According to DFT-r2SCAN, monoclinic HfO₂ with a (1̄31) twin boundary has a nearest-neighbour Hf–Hf distance of 3.20 Å, a Hf-O distance of closest approach of 1.99 Å and a nearest-neighbour O–O distance of 2.45 Å.